First-principles data

At the PET-OMAD-S (machine-learned potential) level, Cd3Zn2S2Te3 in Imm2 (remark: without LO-TO splitting) shows a highest zone-center phonon frequency of 267 cm-1.
According to PBEsol, a neutral Fe vacancy in FeCo3Si4 in R3 (32-atom cell) has a density of states within about 0.4 eV of the Fermi level of 0.558 states/eV per atom, a spin polarisation near the Fermi level of -7.51 % and a largest spin moment on one atom of 0.178 μB.